Calculations on AgF₃Ni (Cmcm) with r2SCAN+U yield an average QTAIM atomic volume of Ag of 16.9 Å³, an average QTAIM atomic volume of Ni of 8.6 Å³ and an average QTAIM atomic volume of F of 11.6 Å³. With r2SCAN meta-GGA, we obtain for BiHfPd₂ (P4/mmm) a hafnium electric field gradient (V_zz) of 14.9 ×10²¹ V/m², an asymmetry parameter of the electric field gradient at Hf of 0.00, a Hf quadrupolar coupling magnitude of 1216 MHz, a highest zero-field quadrupole resonance frequency of the Hf nuclei of 261 MHz, a palladium electric field gradient (V_zz) of -7.69 ×10²¹ V/m² and an asymmetry parameter of the electric field gradient at Pd of 0.00. Calculations on HfKPS₅ (C2/m) with r2SCAN + SOC yield a VB spin splitting of 0.00 meV, a spin-splitting coefficient α_VB of 0.00 eV Å, a SOC-induced conduction-band spin splitting of 0.00 meV and a conduction-band spin-splitting coefficient α of 0.00 eV Å. With r2SCAN+rVV10, we obtain for AgI₃Tl₂ (R-3) a thallium electric field gradient (V_zz) of -5.09 ×10²¹ V/m² and an asymmetry parameter of the electric field gradient at Tl of 0.90. With r2SCAN meta-GGA, we obtain for La4Zn3Ge (P4/mmm) an imaginary dielectric function ε_2 (interband only) at 3 eV of 11 and an imaginary dielectric function ε_2 (interband only) at 5 eV of 6.4. Calculations on Cr₃F₁₉Sr₅ (P1) with r2SCAN+U yield a m_e* along a of 0.91 mₑ. Calculations on InPt₂Te₃ (P-3m1) with r2SCAN+rVV10 yield an average QTAIM atomic volume of Pt of 22.2 Å³, an average QTAIM atomic volume of In of 22.1 Å³ and an average QTAIM atomic volume of Te of 27.4 Å³. Calculations on Nb₅PdTa₄ (P4/mmm) with r2SCAN meta-GGA yield a product of resistivity and electron mean free path along the least favourable axis of 14.7 ×10⁻¹⁶ Ω m². Calculations on AgCoLa (C2/m) with r2SCAN meta-GGA yield a product of resistivity and electron mean free path along the least favourable axis of 47.2 ×10⁻¹⁶ Ω m². Calculations on CsMnO₄Rb₂ (I-42m) with r2SCAN+U shifted to the HSE06 gap yield a long-wavelength refractive index of 1.74, an electronic part of the relative permittivity (ε_el) of 3.04, an index of refraction at 589 nm of 1.78, an optical birefringence (λ → ∞) of 0.011, a birefringence (λ = 589 nm) of 0.014 and an Abbe number of 25. Calculations on Au₅Ni (Cmmm) with r2SCAN meta-GGA yield an abs(m_spin) on Ni (SOC) of 0.35 μB. With r2SCAN meta-GGA, we obtain for MgZr3As4 (Cmmm) a d_NN(Mg–As) of 2.72 Å and a d_NN(Zr–As) of 2.73 Å.